DFT results

MoYB4 in Pbam, C_B defect, Wyckoff position 4h (0.11, 0.55, 0.5) | r²SCAN with HSE06 band edges | (+/0) defect level above the top of the valence band 0.52 eV | (+/0) defect level below the bottom of the conduction band 0.01 eV
FeB-type PtY (001) in Pnma, PtY termination above PtY | r2SCAN | Pt surface-atom displacement along the outward normal, referenced to the slab center -0.18 Å | Y surface-atom displacement along the outward normal, referenced to the slab center -0.13 Å